First-principles data

* amorphous oxide with a metal composition of In:Ga:Zn = 5:1:3, O atom (bonded to 3 In and 1 Zn; 3.29 Å from the defect) at an O vacancy (charge +2; the missing O was bonded to 3 In and 1 Zn; nearest metals In at 2.3 Å, In at 2.7 Å, Zn at 2.7 Å, In at 2.8 Å and In at 3.4 Å): r²SCAN (remark: not checked against measurements; a learned potential made the glass; includes a lasting rearrangement of the glass; without the cell's charged background, about 0.2 eV higher per unit of positive charge; with the core hole its sign may differ) initial-state O 1s core-level binding energy shift relative to the O average in the defect-free film 0.22 eV, initial-state O 1s core-level binding energy shift relative to the same atom in the defect-free structure -0.19 eV
* one Ru atom adsorbed on two Ag monolayers grown pseudomorphically on W(110): transition-state theory on RPBE with r2SCAN+rVV10's prefactor (remark: not checked against measurements; a lower route may have been missed; a lower site may have been missed; the adatom is partly embedded, or the surface buckles under it; probably depends on the cell's size; the added element's arrangement is assumed; the prefactor is assumed, and may be tenfold off) atomic exchange rate per path, adatom with surface atom, at 25 °C 35000 s⁻¹, atomic exchange rate per path, adatom with surface atom, at 100 °C 1.4e+06 s⁻¹, atomic exchange rate per path, adatom with surface atom, at 250 °C 8.9e+07 s⁻¹, atomic exchange rate per path, adatom with surface atom, at 400 °C 8.9e+08 s⁻¹